First-principles data

PET-MAD-S 1.6 (machine-learned potential) predicts that the neutral La vacancy in LaAuGa2 in R-3m, #166 (32-atom cell, from the pure elements) has an E_form of 3.68 eV.

r2SCAN meta-GGA gives the neutral N self-interstitial in Zr4TiN5 in I4/m, #87 (30-atom cell, from the pure elements) an E_form of 2.45 eV.

SevenNet-0 (machine-learned potential) predicts that the neutral Ga vacancy in CaAu2GaAl in P4/nmm, #129 (30-atom cell, from the pure elements) has an E_form of 0.88 eV.

r2SCAN meta-GGA gives the neutral Li vacancy in LiSb3O8 in P21/c, #14 (48-atom cell, from the pure elements) an E_form of 6.46 eV.